WSSe [Pm, #6]
functional: r2SCAN+D3(BJ)
mean atomic volume: 19 Å³ per atom

In₃B₂SbAs₄ [Imm2, #44], -3.6% uniaxial strain along [100]
functional: HSE06 hybrid DFT
calculated bandgap energy: 0.0 eV

Co₃Ni intermetallic [P6₃/mmc, #194], -0.8% uniaxial strain along [1-100]
functional: PBEsol+SOC
electronic density of states near the Fermi level (within about 0.2 eV): 0.680 states/eV per atom
maximum spin magnetic moment on a single atom: 1.612 Bohr magnetons
max. abs. orbital moment on a single atom: 0.066 Bohr magnetons

CSi₇ [R-3m, #166]
functional: WC
mean atomic volume: 19 Å³ per atom

ScLuZr₆ intermetallic [P-6m2, #187]
functional: PET-OMat-S (machine-learned potential)
frequency of the lowest Γ-point optical mode (negative values denote imaginary frequencies): 80.00 cm-1

MnNi₂Ga₃ intermetallic [P4/mmm, #123], on the lattice of MnNi2Al3
functional: r2SCAN meta-GGA
elastic Debye temperature θD: 353.9 K

yttrium scandium indium nitride (YScIn₂N₄) [R3m, #160], +1% biaxial strain in the (0001) plane
functional: MACE-MPA-0 (machine-learned potential)
E(ε) − E(0): 2.854 meV atom⁻¹
average in-plane stress (σxx + σyy)/2 (tensile > 0): 3.429 GPa

MgBaNH [P6₃mc, #186]
functional: r2SCAN meta-GGA
formation energy per atom: -0.6 eV atom⁻¹

iridium aluminum oxide (IrAlO₄) [Cmmm, #65]
functional: DFT (PBEsol)
electronic density of states near the Fermi level (within about 0.4 eV): 0.452 states/eV per atom
energy relative to the I41md ordering: 50.97 meV atom⁻¹

ordered CuS₀.₅Te₀.₅ [R3m, #160], at 4.5 GPa
functional: DFT (PBEsol)
electronic density of states near the Fermi level (within about 0.4 eV): 0.625 states/eV per atom

AgBSi₄N₄ [P-43m, #215]
functional: PET-OMAD-S (machine-learned potential)
remark: without LO-TO splitting
highest Γ-point phonon frequency: 1251 cm-1

WTl₃O₃F₃ [R3, #146], at 2 GPa
functional: DD-r2SCANH
calculated bandgap energy: 5.1 eV

lithium molybdenum oxide (Li₆MoO₆) [R-3, #148]
functional: PET-MAD-S 1.6 (machine-learned potential)
remark: without LO-TO splitting
highest Γ-point phonon frequency: 759 cm-1

Nb₂Ga intermetallic [I4/mmm, #139], on the lattice of Nb2Sn
functional: PET-MAD-S 1.6 (machine-learned potential)
polycrystalline shear modulus in the Voigt-Reuss-Hill approximation: 40.50 GPa
E_Hill: 106.5 GPa
C11: 135.7 GPa
C12: 83.77 GPa
C13: 63.12 GPa
C33: 172.4 GPa

FeMnRb₂C₆N₆ [Fm-3m, #225], +0.5% uniaxial strain along [111]
functional: r2SCAN meta-GGA
net spin moment: 0.1 μB per atom

mercury zinc sulfide (Hg₂Zn₅S₇) [I-4m2, #119], -3% biaxial strain in the (001) plane
functional: r2SCAN meta-GGA
calculated Eg (direct): 1.056 eV

manganese iron silicide (MnFe₂Si) [Pm-3m, #221]
functional: DFT (PBEsol)
remark: not the ground state
electronic density of states near the Fermi level (within about 0.4 eV): 0.978 states/eV per atom
spin polarisation near the Fermi level: 75.83 %
maximum spin magnetic moment on a single atom: 2.455 Bohr magnetons
energy relative to the Fm-3m ordering: 93.25 meV atom⁻¹

PuTl₃ intermetallic [Pm-3m, #221], +4.5% biaxial strain in the (111) plane
functional: TM
electronic density of states near the Fermi level (within about 0.4 eV): 1.833 states/eV per atom
maximum spin magnetic moment on a single atom: 5.516 Bohr magnetons

Al₄Co₄NbTaTi₂ [Cm, #8], +3% biaxial strain in the (001) plane
functional: DFT (PBEsol)
electronic density of states near the Fermi level (within about 0.4 eV): 0.825 states/eV per atom
E(ε) − E(0): 19.12 meV atom⁻¹
average in-plane stress (σxx + σyy)/2 (tensile > 0): 7.198 GPa

niobium disulphide (NbS₂) [R-3m, #166], +3% uniaxial strain along [1-100]
functional: r2SCAN+D3(BJ)
mean ε_trans: -0.601 %

ScRhSnAl₄ intermetallic [P4/mmm, #123]
functional: r2SCAN meta-GGA
electronic density of states near the Fermi level (within about 0.2 eV): 0.295 states/eV per atom

CTe2 [Pbcn], at 1 GPa
functional: GW (G0W0@HSE06)
calculated bandgap energy: 1.4 eV

bismuth vanadium chloride (BiVCl₆) [R-3, #148]
functional: HSE06 hybrid DFT
remark: doubtful: it includes the strain energy of another functional's geometry
formation energy per atom: -1.3 eV atom⁻¹

palladium nickel platinum silicide (PdNiPtSi₂) [Pmc2₁, #26], +2.4% biaxial strain in the (100) plane, other dimensions held
functional: r2SCAN meta-GGA
electronic density of states near the Fermi level (within about 0.2 eV): 0.165 states/eV per atom
E(ε) − E(0): 17.30 meV atom⁻¹
average in-plane stress (σxx + σyy)/2 (tensile > 0): 7.997 GPa

HfNbCrN3 [C2/m]
functional: r2SCAN meta-GGA
remark: not the ground state
crystal density: 9.507 g/cm³
average nearest-neighbor distance: 2.141 angstrom
a-axis lattice constant: 5.445 angstrom
b-axis lattice constant: 9.250 angstrom
c: 5.396 angstrom
cell angle beta (conventional cell): 110.0 deg

BaMg2Au2 [I4/mmm]
functional: vdW-DF3-opt2
mean atomic volume: 25 Å³ per atom

TaSc₂N₃O [Immm, #71]
functional: BEEF-vdW
remark: doubtful: the gap is so narrow that the bands may be inverted
electron band mass: 0.22 m_e

HfNbF6 [Fm-3m]
functional: DFT (PBEsol)
remark: doubtful: a missing or small moment may come from starting with too little spin, or none
mean atomic volume: 17 Å³ per atom

Mn₄Fe₂PtNi₃ intermetallic [P4mm, #99]
functional: DFT (PBEsol)
a-axis lattice constant: 2.855 angstrom
c: 13.99 angstrom
crystal density: 10.23 g/cm³
average nearest-neighbor distance: 2.426 angstrom

hafnium tin platinum selenide (HfSnPtSe₆) [R3, #146], at 1 GPa
functional: HSE06+D3(BJ)
calculated Eg (direct): 1.783 eV

stannic oxide (SnO₂), two-dimensional crystal
functional: HSE06@PBE
ionization potential (IP): 9.7 eV

WNi4Al3 [I4/mmm], +1% uniaxial strain along [001]
functional: r2SCAN meta-GGA
a-axis lattice constant: 4.167 angstrom
c: 11.37 angstrom
crystal density: 8.403 g/cm³
average nearest-neighbor distance: 2.510 angstrom
shortest bond length from Al to its first coordination sphere: 2.499 angstrom
longest Al bond length in the first coordination shell: 2.946 angstrom